Q: What does optB88-vdW//rev-vdW-DF2 give for H/MoSi₂(101̄1) (atomic adlayer, Si-terminated hexagonal-phase substrate) (1.07 nm² of surface per periodic cell) (remark: not checked against measurements)?
A: The average formation energy per adsorbed species at 16.9 per square nanometre, relative to H₂ in the gas phase is -0.19 eV and the average formation energy per adsorbed species at 20.6 per square nanometre, relative to H₂ in the gas phase is -0.09 eV.

Task: estimate the HSE06 ΔSCF on r2SCAN+rVV10 geometries result for an Al atom (in AlClHO; bonded to O and Cl, and to 2 O of the surface) of the adsorbed product of the step O-AlCl2* + H2O → O-AlCl(OH)* + HCl (earlier: AlCl3 monomer binds at O-H and loses Cl as HCl) on hydroxylated α-cristobalite SiO₂(101) (single silanols, 4.9 OH/nm²) (areal coverage of 0.61 per square nanometer) (remark: its lab check passed, but had no case like this; its calibration, in a metal, may not carry over; the product may have lower forms).
Answer: aluminum 2p3/2 ionisation energy referred to the adsorbate-free surface's vacuum level after calibration against a single measured line 80.71 eV

Task: estimate the r2SCAN + transition-state theory with a kT/h prefactor result for regular Hf–O bond near the interface between amorphous In₃GaZn₂O₈ and amorphous HfO₂ on top of it (1.7 Å into the amorphous HfO2 from interface 2, total charge 0, reaction: Hf-O + H2 → Hf-H + H-O) (remark: one path at one site in one model; not checked against measurements).
Answer: log10(k_f/s⁻¹) with zero-point energy correction at 125 °C -1.0, log10(k_f/s⁻¹) with zero-point energy correction at 400 °C 4.9, log10 k_r (s⁻¹, ZPE-corrected, T = 125 °C) 8.2 and log10 k_r (s⁻¹, ZPE-corrected, T = 400 °C) 10.4

Q: What does r2SCAN + T-matrix and Boltzmann transport give for the Ta_{Ga} defect in IGZO (ZnInGaO₄) (R3m) (ordered structure, +2 charge state, defect concentration 1×10²⁰ cm⁻³, electron-phonon scattering neglected) (remark: this method missed its lab check on dopants that give free carriers; the defect's scattering is probably a little low; the real, disordered material conducts heat much less well)?
A: The lattice thermal conductivity perpendicular to the c axis at room temperature is 21.4 W/m·K and the κ_L ∥ c at room temperature is 17.0 W/m·K.

Q: What does RPBE + harmonic transition-state theory on rescaled rev-vdW-DF2 geometries and vibrations give for diffusion of subsurface H toward the Mo(110) surface (from the preferred subsurface site in the top 2.15 Å to the preferred adsorption site, at 1.8 H atoms per nm², without tunneling) (remark: almost no barrier, so only a formal rate)?
A: The decadic logarithm of the 200 °C rate coefficient in s⁻¹ is 13.0, the decadic logarithm of the 300 °C rate coefficient in s⁻¹ is 13.1 and the decadic logarithm of the 400 °C rate coefficient in s⁻¹ is 13.1.

Task: estimate the r2SCAN result for rock salt ZnO with Cd on 8.33% of the cation sites (stress-free, one quasi-random Zn44Cd4O48 cell) (remark: the same calculation in r2SCAN+rVV10 missed its lab check).
Answer: energy relative to the wurtzite phase 196.0 meV per formula unit

Q: What does LAK on r2SCAN geometries give for a Ga atom (bonded to 4 O at 1.82 to 1.85 Å) in amorphous In-Ga-O with In:Ga = 3:1 (quenched structure 4, no defects) (remark: such values missed their lab check; a learned potential made the glass)?
A: The ⁷¹Ga quadrupole coupling constant (C_Q) is 8.6 MHz.

Q: What does r2SCAN+rVV10 on rescaled r2SCAN geometries give for B trapped at a vacancy of C in TiC (Fm-3m) (remark: not checked against measurements)?
A: The log₁₀ c_v for 50% B trapping at 100 °C (c_v in vacancies per host atom) is -21.5, the log₁₀ c_v for 50% B trapping at 400 °C (c_v in vacancies per host atom) is -11.9 and the log₁₀ c_v for 50% B trapping at 800 °C (c_v in vacancies per host atom) is -7.5.

Task: estimate the RPBE//r2SCAN+rVV10 result for Cl adsorbed on clean Pt(110), coverage 2.3 nm⁻² (simulation cell with a 0.87 nm² cross-section parallel to the surface) (remark: its electronic state is in doubt; r2SCAN+rVV10 missed its lab check on level shifts; r2SCAN+rVV10's magnetism here may be an artefact).
Answer: electronic work function 5.33 eV and work-function difference, modified minus unmodified surface 0.21 eV

Task: estimate the DLPNO-CCSD(T)/CBS//B3LYP-D4 plus ωB97M-V/SMD solvation result for Si–H bond scission by HF(aq) in the Si(SiH₃)F₂–H cluster model of Si (3 added explicit waters, c(etchant) = 1 mol/L, along the associative path) (remark: this method missed its lab check).
Answer: Gibbs free energy of the reactant complex relative to the separated reactants at 25 °C 25.0 kJ/mol, ΔG at 25 °C from the separated reactants to the first transition state (Si–F bond formation with hydrogen transfer) 29.4 kJ/mol, ΔG_IM relative to the sum of the isolated reactants (adduct intermediate, T = 25 °C) 22.6 kJ/mol, G(TS2) − G(separated reactants) for the Si–H bond-breaking and H-transfer step at 25 °C 58.6 kJ/mol and product-complex free energy at 25 °C, referenced to the free reactants -65.0 kJ/mol

Task: estimate the HSE06 on r2SCAN+rVV10 geometries result for a free-standing Hf₀.₅Zr₀.₅O₂ slab (parent phase: antipolar orthorhombic Pbca, orientation: (100), cation layers: 6) (indexed on a 10.0 × 5.2 × 5.1 Å cell, Hf and Zr in alternate planes, in-plane lattice relaxed, with areas as cut, bare) (remark: not checked against measurements; the k-mesh can miss a band edge).
Answer: average bulk-based EA of the two surfaces 3.09 eV

Task: estimate the ωB97M-V/SMD//B3LYP-D4 result for the aqueous cleavage of the Si-Si bond of SiH-Si at a corner of a ten-atom cage cut from silicon and capped with H, as on a (111) face (a cluster model of silicon) by OH⁻ (3 further explicit waters, etchant at 1 mol/L, direct path with no adduct) (remark: this method missed its lab check).
Answer: electronic energy of the pre-reaction complex with respect to the separated reactants -24.0 kJ/mol, electronic energy of the first transition state relative to the separated reactants (Si-O forms, Si-Si breaks and H transfer) 4.6 kJ/mol, ΔE_el(INT, bond cleaved, new group on the central atom) vs. separated reactants -45.8 kJ/mol, electronic energy of the hydrogen-transfer transition state (TS2) referenced to the infinitely separated reactants -1.1 kJ/mol and ΔE_el(separated reactants → product complex) -102.4 kJ/mol